Simulation summary

Compound, Space group, System, Theory, Bader charge of the C atom (defect charge +2) [e], Bader charge of the C atom (defect charge +1) [e], Bader charge of the C atom (defect charge 0) [e], Bader charge of the C atom (defect charge -1) [e], Bader charge of the C atom (defect charge -2) [e]
Zn₄SeS₃, #215, "C_{Zn}, ordered phase of the alloy", DFT (r2SCAN), -0.20, -0.36, -1.19, -1.09, -0.90